{"formula": "beta-bismuth niobate", "case": "bismuth monovacancy, Wyckoff 2i, x = 0.22, y = 0.17, z = 0.13, growth conditions giving the defect its lowest formation energy", "xc": "r2SCAN with HSE06 band edges", "remark": "further charges may be stable", "formation energy with Fermi level in mid gap [eV]": 1.25}
{"formula": "β-sodium gallate", "case": "native oxygen interstitial, defect formation energy minimized over growth conditions", "xc": "r2SCAN with HSE06 band edges", "formation energy with Fermi level in mid gap [eV]": 2.52}
{"formula": "2H-gallium(II) sulfide", "case": "sulfur-site phosphorus", "xc": "r2SCAN+rVV10 with HSE06 band edges", "emission width at 300 K (electron capture at charge 0) [eV]": 0.30}
{"formula": "trigonal SrGeTeO6", "sg": "P312, trigonal", "case": "tellurium-site chromium, defect formation energy minimized over growth conditions", "xc": "r2SCAN with HSE06 band edges", "remark": "further charges may be stable", "formation energy with Fermi level at valence band top (charge -4) [eV]": 19.82}